Calculated properties

Sc2Te3 (Fddd), Mg_Sc defect, at (0.12, 0.12, 0.37), Wyckoff 16g, synthesis conditions most conducive to this defect; r2SCAN+rVV10 with HSE06 band edges; formation energy at the VBM for charge state 0 0.46 eV; formation energy at the VBM for charge state -1 0.47 eV
Pt3Si(011) (Pnma), top layer Pt, then PtSi; r²SCAN; work function Φ 5.26 eV
tetragonal Zn2TiO4, Al_Zn defect, 4a site (0, 0.24, 0), most favorable growth conditions for the defect; r2SCAN with HSE06 band edges (remark: further charges may be stable); formation energy at the VBM for charge state +1 -3.12 eV; formation energy at the VBM for charge state 0 0.43 eV
In4Sn3O12 (P1), V_Sn defect, Wyckoff position 1a (0.26, 0.08, 0.54); r2SCAN with HSE06 band edges (remark: further charges may be stable); unpaired electron count at charge +4 0.00; unpaired electron count at charge +3 1; unpaired electron count at charge +1 1; unpaired electron count at charge 0 0.00; unpaired electron count at charge -4 0.00
ordered zinc-blende InGaAs2, interstitial La (La_i) diffusion, 3+ charge state; RPA+ on r2SCAN's orbitals; energy barrier for diffusion within the (0 0 1) plane 0.78 eV
CdZn4Te4S (Imm2), F_S defect; HSE06; (−/+) charge transition level above the VBM 1.32 eV; (−/+) charge transition level below the CBM 0.70 eV
B1 AlN, Si_Al defect; HSE06; (−/+) charge transition level above the VBM 5.19 eV; (−/+) charge transition level below the CBM 0.87 eV
Y4C7 (P21/c), Al_C defect, lattice site 4e (0.3, 0.65, 0.24), growth environment where the defect forms most readily; r2SCAN with HSE06 band edges; formation energy for EF in the middle of the band gap 3.14 eV
Nd(SO4)(OH) (P21/c), V_O defect, site multiplicity 4, Wyckoff letter e, coordinates 0.3 0.67 0.44; DD-RSH-CAM (remark: further charges may be stable; 4f levels left out); (0/2+) charge transition level above the VBM 4.44 eV; (0/2+) charge transition level below the CBM 5.16 eV; acceptor ionization energy (−/0) 7.98 eV; (−/0) charge transition level below the CBM 1.63 eV
Bi2Te2Se0.733S0.267 (R-3m), randomly mixed alloy; r2SCAN+rVV10; mixing enthalpy ΔH_mix 1.5 meV atom⁻¹; symmetric Margules parameter W 0.039 eV per shared site; ρ 7.52 g/cm^3; excess volume relative to Vegard's law -0.2 %
pyrite-type ZnS2(110), top layer S, then Zn2S2; r²SCAN; onset of empty surface states below the bulk CB edge 0.21 eV; scalar surface stress ½ Tr f (positive if tensile) 1.3 N/m
LaMgNiSn2(100) (P4/nmm), top layer LaMgNiSn2, then LaMgNiSn2; r²SCAN; scalar surface stress ½ Tr f (positive if tensile) 0.9 N/m